Calculated properties

DFT-PBE gives Al8CoTi3 in C2/m, monoclinic a ΔE_f of -0.42 eV atom⁻¹.